DFT results

## α-cristobalite SiO2(101) with 4.9 single silanols per nm², band of the N-N stretch of NH2 bonded to N (one mode per cell) at the reacting site after the step O-MoCl4* + N2H4 → O-MoCl3(NHNH2)* + HCl (earlier: MoCl5 binds at O-H and loses Cl as HCl), 1.6 nm² cell
GGA-PBEsol results
remark: such values missed their lab check in r2SCAN+rVV10; the product may have lower forms
harmonic frequency ω: 1287 cm⁻¹

## uncovered (0001) face of ruthenium, band of the antisymmetric Pt-C stretch of CH3 bonded to Pt (2 modes per cell) at the reacting site after the step Pt(MeCp)Me3 → C9H15Pt* + H* (Pt(MeCp)Me3 dissociates at a C-H bond of the ring's methyl), in-plane cell area of 1.0 nm²
rev-vdW-DF2 results
remark: such values missed their lab check in r2SCAN+rVV10; the product may have lower forms
ω_harm (intensity-weighted mean): 543 cm⁻¹

## clean Si(001)-2×1, gain peak (mostly the Ge-H stretch of GeH bonded to three Si) in the infrared difference spectrum (after less before, reacting groups only, field normal to the surface, 20 cm-1 line width) of the step NH3(g) → NH2* + H* (at neighbouring atoms of two dimers in one row (bare Ge and bare Ge)), 2.4 nm² cell
r2SCAN+rVV10 results
remark: the product may have lower forms
harmonic frequency ω: 2104 cm⁻¹

## HfO2 (space group Pca2_1), (Sr_Hf–H_i) defect complex, charge -1, C1 symmetry, local vibrational mode: the 2nd highest of 3, a bend or wag of H across its bond to O
PBEsol at r2SCAN's lattice results
remark: the structure may be metastable in r2SCAN
harmonic frequency ω: 928 cm⁻¹